Simulation summary

interstitial chlorine in amorphous InGaZnO4, at a site where it rests at charge -1 as a chloride ion, with Cl bonded to Zn at 2.63 Å, In at 2.69 Å, Zn at 2.81 Å, In at 2.96 Å, Fermi level at the conduction band minimum, against ½Cl2 by HSE06 (remark: a learned potential made the glass; not checked against measurements; one site in one model) -> E_form, charge state -1 -0.79 eV
m-zirconium dioxide, pair made of a H interstitial defect and a La-for-Zr substitution, charge +1, spin 1/2, about C1 symmetry, nucleus: O with 2 Zr at 2.06 to 2.13 Å, 1 O at 2.10 Å and 1 La at 2.35 Å, with the most spin by HSE06 (remark: a lower, rearranged state exists) -> isotropic part of the ¹⁷O hyperfine tensor -58.8 MHz, anisotropic ¹⁷O hyperfine coupling constant b (A∥ = a + 2b) -80.9 MHz, nuclear quadrupole coupling constant of ¹⁷O -8.19 MHz, asymmetry of the EFG tensor 0.28, spin density integrated over the atom's Voronoi cell 0.491 electrons, integrated s spin density inside the atomic PAW sphere 0.010 electrons
gaseous Ir(EtCp), name: (ethylcyclopentadienyl)iridium by G0W0@ωB97X-D3(BJ)//ωB97X-D3(BJ) (remark: not checked against measurements) -> binding energy of occupied level 1 counted down from the HOMO, degenerate levels counted once 6.3 eV, binding energy of occupied level 2 counted down from the HOMO, degenerate levels counted once 6.5 eV, binding energy of occupied level 3 counted down from the HOMO, degenerate levels counted once 7.2 eV, binding energy of occupied level 4 counted down from the HOMO, degenerate levels counted once 7.5 eV, binding energy of occupied level 5 counted down from the HOMO, degenerate levels counted once 7.8 eV, binding energy of occupied level 6 counted down from the HOMO, degenerate levels counted once 8.0 eV
chlorine-terminated silicon (111) surface with one Cl on each topmost atom, recoil ejection of Si from the surface, one trajectory following a 14.1 eV push of Si directly away from the surface along its normal, 4 Si-Si bonds holding it, 2.83 Å beneath the uppermost atom, 1.15 nm² cell at 0 K by r2SCAN molecular dynamics -> potential energy change at 5.56 fs 1.25 eV, potential energy change at 11.5 fs 3.02 eV, potential energy change at 16.82 fs 4.48 eV, potential energy change at 23.93 fs 6.59 eV, potential energy change at 32.14 fs 7.53 eV, potential energy change at 39.62 fs 7.73 eV